Q: What does PBEsol give for MnFe2PtNi2(110) (P4mm, tetragonal) (film 3.7 angstroms in thickness) (remark: not the ground state)?
A: The average distance from each atom to its closest neighbor is 2.414 angstrom, the film thickness (nucleus to nucleus) is 2.141 angstrom and the shortest interatomic distance is 2.345 angstrom.

Task: estimate the r2SCAN+SOC result for a neutral Sn-on-Nb antisite (14-fold site) in Nb4Sn3 (I4/mmm) (35-atom cell).
Answer: N(E) within ~0.4 eV of E_F 0.502 states/eV per atom

Task: estimate the PBEsol result for Fe5Co4 (I4/mmm, tetragonal).
Answer: N(E) within ~0.2 eV of E_F 0.715 states/eV per atom, spin polarization around the Fermi energy -53.96 % and maximum local spin moment 2.706 μ_B

Task: estimate the HSE06 result for a neutral Ti vacancy in TiTaO4 (P21/c) (36-atom cell, from the pure elements) (remark: doubtful: it includes the strain energy of another functional's geometry).
Answer: energy of formation 5.18 eV

Task: estimate the r2SCAN result for In on the Ga site in Mn2Ir2Co2GaSi (P-4m2, tetragonal) (sublattice concentration 1/4).
Answer: lattice parameter along the a axis 4.148 angstrom, cell parameter along the c axis 5.948 angstrom, ⟨d⟩ from the doped site to its 8 NNs 2.652 angstrom and change in cell volume per atom 1.655 %

Q: What does LDA give for La on the W site in WAlO4 (Cmmm, orthorhombic) (sublattice concentration 1/4) (remark: doubtful: it includes the strain energy of another functional's geometry)?
A: The substitutional energy is -1.13 eV.

Task: estimate the HISS result for a neutral Sn vacancy (site 3 of 3) in ordered Sn0.1875Ge0.4375Si0.375 (Cm, monoclinic) (supercell of 32 atoms).
Answer: N(E) within ~0.4 eV of E_F 0.093 states/eV per atom

Q: What does PBEsol give for neutral interstitial H in Mg4HfSnO8 (F-43m, cubic) (supercell of 28 atoms)?
A: The calculated largest spacing between adjacent energy levels near the Fermi level is 2.367 eV and the calculated HOMO-LUMO gap is 0.000 eV.

Task: estimate the r2SCAN+rVV10 result for the (001) surface of FeAlGe (P4/nmm) (16.4 Å film).
Answer: work function Φ 4.11 eV

Q: What does r2SCAN+D4 give for S on the Br site (3-fold site) in ordered Cs0.6Li0.4Br (Cm, monoclinic) (sublattice concentration 1/15)?
A: The calculated largest spacing between adjacent energy levels near the Fermi level is 3.480 eV and the calculated HOMO-LUMO gap is 1.149 eV.

Q: What does r2SCAN+D3(BJ) give for ordered TiPtS0.5Se3.5 (P3m1, trigonal)?
A: The N(E) within ~0.4 eV of E_F is 0.306 states/eV per atom.

Task: estimate the N12 result for Li2UBr6 (C2/m) (remark: doubtful: it includes the strain energy of another functional's geometry).
Answer: enthalpy of formation -1.37 eV per atom

Task: estimate the PBEsol result for MnCoPt2Ni2 (P2/m).
Answer: average volume per atom 12.4 Å³ per atom

Q: What does PBEsol give for V3W2Mo3(100) (Immm, orthorhombic) (film 4.6 angstroms in thickness)?
A: The work function Φ is 4.21 eV.

Task: estimate the PBEsol result for a neutral U self-interstitial in URhGa (P-62m, hexagonal) (supercell of 27 atoms).
Answer: largest host-atom relaxation distance 1.315 angstrom

Q: What does PET-OMat-S (machine-learned potential) give for Hf3CoGa3 (C2/m, monoclinic)?
A: The enthalpy of formation is -0.49 eV per atom.